[r2SCAN meta-GGA] Sr7Pd2Ag2 (space group #44): formation energy = -0.32 eV per atom
[r²SCAN+rVV10] K3GdBr6 (space group #5): formation energy = -2.02 eV per atom
[r2SCAN meta-GGA] Ba2HgF8 (space group Immm): mean Bader basin volume (Ba) = 22.3 Å³, mean Bader basin volume (Hg) = 14.6 Å³, mean Bader basin volume (F) = 13.5 Å³
[r2SCAN meta-GGA] Cs2RuTe3O12 (space group #166): distance to the next valence band of its spin = 0.55 eV
[r2SCAN meta-GGA] CsRb2HgF5 (space group I4/mcm): electrons per atom (filled shells, F 2p) = 5.8, band centre from the valence band top (filled shells, F 2p) = -1.99 eV
[r2SCAN meta-GGA] Fe2RhIr6 (space group #2), 193Ir Mössbauer resonance: mean isomer shift against Ir metal = 0.39 mm/s
[HSE06 hybrid DFT] C6H12N2NiO6 (space group #4): calculated band gap = 4.27 eV
[HSE06 hybrid DFT] C3H5CdCl3N2 (space group #15): calculated least direct gap = 5.33 eV, calculated band gap with spin-orbit coupling = 5.26 eV
[r2SCAN meta-GGA] Na5WO4N (space group #36): cohesive energy with spin-orbit coupling = 4.36 eV/atom
[r2SCAN meta-GGA] Sr-åkermanite (Sr2MgSi2O7): bulk over shear modulus = 1.98, longitudinal sound speed = 6.56 km/s, transverse sound speed = 3.61 km/s, mean sound speed = 4.02 km/s, Debye temperature = 499 K, minimum lattice thermal conductivity = 1.3 W/(m K)
[r2SCAN meta-GGA] Y2Sc2Rh (space group #15): mean Bader basin volume (Y) = 23.6 Å³, mean Bader basin volume (Sc) = 19.6 Å³, mean Bader basin volume (Rh) = 38.5 Å³
[r2SCAN meta-GGA] NiPt (space group I4/mmm): magnetisation = 0.53 T, spin polarisation at Fermi level = -62 % [measured: NiPt (disordered, Fm-3m): saturation moment per atom = 0.25 μB (disordered, vibrating sample magnetometer)]
[r2SCAN meta-GGA] La13Mg3 (space group #38): mean Bader basin volume (La) = 35.4 Å³, mean Bader basin volume (Mg) = 32.4 Å³
[r2SCAN meta-GGA] Y2AlSi2 (space group #71): mean Bader basin volume (Y) = 16.3 Å³, mean Bader basin volume (Al) = 15.7 Å³, mean Bader basin volume (Si) = 26.7 Å³
[r2SCAN meta-GGA] Hf3IrGa3 (space group #63): unscreened plasma energy of free electrons = 3.55 eV, least unscreened plasma energy over polarisations = 2.97 eV, lowest plasmon = 17.36 eV, plasmonic quality −ε1/ε2 at 633 nm = 0.11, sunlight absorbed by an opaque piece = 43 %, daylight through a 10 nm film = 28 %
[r2SCAN meta-GGA] CaCo4Sn4Ge2 (space group #121): formation energy = -0.12 eV per atom
[r2SCAN meta-GGA] MgRuB4 (space group Pbam): permittivity at 633 nm (ε1) = 7.8, permittivity at 633 nm (ε2) = 16
[r2SCAN meta-GGA] Ca2Mn2C3 (space group #12): electrons per atom (filled shells, Mn 3d) = 5.8, band centre from the Fermi level (filled shells, Mn 3d) = -2.94 eV, electrons per atom (filled shells, C 2p) = 3.6, band centre from the Fermi level (filled shells, C 2p) = -3.56 eV
[r²SCAN+rVV10 shifted to the HSE06 gap] Si(NH3)2F4 (space group #14): refractive index at long wavelengths = 1.42, electronic permittivity = 2.01, refractive index at 589 nm = 1.42, birefringence at long wavelengths = 0.020, birefringence at 589 nm = 0.020, Abbe number = 110
[r2SCAN meta-GGA] AmZnSbO (space group P4/nmm): electrons per atom (filled shells, Sb 5s) = 1.7, band centre from the Fermi level (filled shells, Sb 5s) = -9.40 eV, electrons per atom (filled shells, Sb 5p) = 4.1, band centre from the Fermi level (filled shells, Sb 5p) = -2.70 eV, electrons per atom (filled shells, O 2p) = 4.7, band centre from the Fermi level (filled shells, O 2p) = -4.38 eV
[r²SCAN+U+rVV10] SrCa2MnCl8 (space group P2/m): field gradient Vzz (Sr) = 4.07 ×10²¹ V/m², field gradient's asymmetry (Sr) = 0.42, quadrupole coupling size (Sr) = 30.0 MHz, highest NQR line (Sr) = 4.92 MHz, field gradient Vzz (Ca) = 0.64 ×10²¹ V/m², field gradient's asymmetry (Ca) = 0.91
[r²SCAN+U] Na2Mn(AsO4)(CO3) (space group #11): electron mass (along b) = 0.65 m_e, electron mass (along c) = 8.0 m_e, electron mass (along a) = 40 m_e
[r2SCAN meta-GGA] PrCdTl (space group #194): electrons per atom (filled shells, Pr 5d) = 2.3, band centre from the Fermi level (filled shells, Pr 5d) = -1.78 eV, electrons per atom (filled shells, Cd 4d) = 9.9, band centre from the Fermi level (filled shells, Cd 4d) = -9.17 eV, electrons per atom (filled shells, Tl 6s) = 1.5, band centre from the Fermi level (filled shells, Tl 6s) = -6.92 eV
[r2SCAN meta-GGA] RbSi3BO8 (space group #5): formation energy = -2.88 eV per atom
[r²SCAN+rVV10] (O2)SnF5 (space group #5): mean electron effective mass = 48.00 electron masses
[r²SCAN+rVV10] K2NiF4-type Cs2CdCl4 (space group #139): bulk over shear modulus = 3.02, longitudinal sound speed = 3.01 km/s, transverse sound speed = 1.44 km/s, mean sound speed = 1.62 km/s, Debye temperature = 151 K, minimum lattice thermal conductivity = 0.32 W/(m K)
[r2SCAN meta-GGA] Th2Te3O11 (space group #14): hole mass (along b) = 1.4 m_e, hole mass (at 4° from c) = 5.3 m_e, hole mass (at 4° from the normal to the bc plane) = 12 m_e
[r2SCAN meta-GGA] FeIrZn (space group #44): nearest neighbours (Fe–Zn) = 2.60 Å, nearest neighbours (Fe–Ir) = 2.63 Å
[r2SCAN meta-GGA] Ba8Sn2Ge (space group #12): sizes of spin moments (with spin-orbit coupling, Ba) = 0.14 μB, net spin moment (with spin-orbit coupling) = 3.87 μB per formula unit
[r²SCAN shifted to the HSE06 gap] Ho3AuO6 (space group P-1): refractive index at 589 nm (at 37° from a) = 1.97, refractive index at 589 nm (at 26° from c) = 2.20, refractive index at 589 nm (at 13° from b) = 2.30
[HSE06 hybrid DFT] CsRbNaAs (space group #186): calculated band gap = 0.82 eV
[r²SCAN+U] Cu2CoF9 (space group C2/m): electron density of states mass = 3.4 m_e, effective density of conduction states at 300 K = 1.6e+20 per cm³, distance to the next conduction band of its spin = 0.22 eV, hole mass = 14 m_e, hole density of states mass = 9.1 m_e, effective density of valence states at 300 K = 6.8e+20 per cm³